DFT results

tetragonal Al3Ir2Pt (P4/mmm); rev-vdW-DF2; lowest zone-center optical phonon frequency (negative if imaginary): 50.66 1/cm
rhombohedral CrIn4MgSe8 (R3m); PET-OMat-S (machine-learned potential); lowest zone-center optical phonon frequency (negative if imaginary): 35.55 1/cm
tetragonal MoPt8V (P4/m); SevenNet-0 (machine-learned potential); lowest zone-center optical phonon frequency (negative if imaginary): 64.28 1/cm
tetragonal C4H12Cl2CoN20 (P4nc); PET-OMat-S (machine-learned potential); lowest zone-center optical phonon frequency (negative if imaginary): -67.03 1/cm
monoclinic CoNb4Pt3Si4 (Pm); MACE-MPA-0 (machine-learned potential); lowest zone-center optical phonon frequency (negative if imaginary): 88.54 1/cm
hexagonal AgGaNiSc (P-6m2); PET-OMat-S (machine-learned potential); lowest zone-center optical phonon frequency (negative if imaginary): 82.67 1/cm
Ga6BAs7 (R3m); MACE-MPA-0 (machine-learned potential); lowest zone-center optical phonon frequency (negative if imaginary): 33.54 1/cm
C4H12F2CuN20 (P4nc); rVV10; lowest zone-center optical phonon frequency (negative if imaginary): 46.30 1/cm